First-principles data

* 2H-AlN, vacancy–S defect pair (VAl–SN), charge 0, spin 1, about Cs symmetry, nucleus: S with 3 Al at 2.25 Å, part of the defect, 2.98 Å from the atom with the most spin: HSE06 (remark: the isotropic part lacks core polarization) isotropic component of the sulfur-33 hyperfine interaction 26.7 MHz, ³³S axial hyperfine coupling constant b (where A∥ = a + 2b) 3.17 MHz
* low quartz (SiO₂), S–C defect pair (SO–CSi), charge +1, spin 1/2, about C1 symmetry, nucleus: S with 1 Si at 2.09 Å, part of the defect and with the most spin: r²SCAN on HSE06 geometries (remark: the isotropic part lacks core polarization) isotropic component of the sulfur-33 hyperfine interaction 37.7 MHz, ³³S axial hyperfine coupling constant b (where A∥ = a + 2b) 81.5 MHz
* 4H-SiC (P6₃mc, No. 186), vanadium substitutional on Si neighboring a S substitutional on C, 4H polytype, charge +2, spin 1/2, on the quasi-cubic site of C and the quasi-cubic site of Si, about Cs symmetry, nucleus: S with 3 Si at 2.19 to 2.20 Å and 1 V at 2.38 Å, part of the defect, 2.38 Å from the atom with the most spin: PBEsol on HSE06 geometries (remark: the isotropic part lacks core polarization) isotropic component of the sulfur-33 hyperfine interaction -8.03 MHz, ³³S axial hyperfine coupling constant b (where A∥ = a + 2b) -0.47 MHz
* monoclinic HfO₂ (P2₁/c, No. 14), Zr–S defect pair (ZrHf–SO), charge +1, spin 1/2, on the O site with 3 Hf at a mean 2.08 Å, about C1 symmetry, nucleus: S with 2 O at 2.35 to 2.58 Å, 3 Hf at 2.43 to 2.78 Å and 1 Zr at 2.89 Å, part of the defect and with the most spin: HSE06 (remark: this charge is never the stable one; the isotropic part lacks core polarization) isotropic component of the sulfur-33 hyperfine interaction 27.7 MHz, ³³S axial hyperfine coupling constant b (where A∥ = a + 2b) 58.7 MHz